Simulation summary

AgLa$_{5}$Mg$_{4}$ [P4/mmm], neutral Ag interstitial, 40-atom host supercell
functional: PBEsol
density of states within about 0.4 eV of the Fermi level: 0.982 states/eV per atom

RaThN2 [P63/mmc], neutral Th vacancy, 32-atom cell, from the pure elements
functional: mBEEF
remark: doubtful: it includes the strain energy of another functional's geometry
defect formation energy: 9.27 eV

Ti2InN [P63/mmc], (10-10) surface, 5.3 Å film
functional: HISS
remark: doubtful: it includes the strain energy of another functional's geometry
surface energy: 2.19 J/m2

La$_{3}$Sb$_{5}$Ti [P6$_{3}$/mcm], As replacing Sb (8-fold site), on 1 of 20 sublattice sites
functional: r²SCAN+SOC
remark: doubtful: it includes the strain energy of another functional's geometry
substitution energy: -0.14 eV

AuBr$_{4}$Cl$_{2}$CuRb$_{2}$ [I4/mmm], Te replacing Br, on 1 of 12 sublattice sites
functional: HSE06
theoretical widest gap near the Fermi level: 1.373 eV
theoretical gap between filled and empty levels: 0.870 eV
net spin moment of the cell: 1 μB
largest spin moment on one atom: 0.489 μB

CuPdScSn [F-43m]
functional: r2SCAN
density of states within about 0.2 eV of the Fermi level: 0.340 states/eV per atom
mean Fermi velocity: 5.668 10⁵ m/s

Y9Al3N2 [P-3m1], neutral Al-on-N antisite, 28-atom cell
functional: HISS
density of states within about 0.4 eV of the Fermi level: 0.561 states/eV per atom

In4As3Sb [I-42m], P substituting for As (site 2 of 2), 1 in 12
functional: revPBE0
remark: doubtful: the k-mesh, or the interpolation on it, may be too coarse
theoretical widest gap near the Fermi level: 0.606 eV
theoretical gap between filled and empty levels: 0.606 eV

Co$_{2}$Si$_{2}$W [I4/mmm]
functional: r2SCAN
volume: 12.1 Å³/atom

La2YIn3Te6 [C2/m], (010) surface, 6.7 Å film
functional: HSE06
surface energy: 0.53 J/m2

Mg$_{2}$RhSn [P6$_{3}$/mmc], Ni replacing Rh, on 1 of 8 sublattice sites
functional: r²SCAN+rVV10
substitution energy: 0.81 eV

ScIn2GaN4 [R3m], Mg substituting for In (site 2 of 2), 1 in 8
functional: PBEsol
substitution energy: -1.24 eV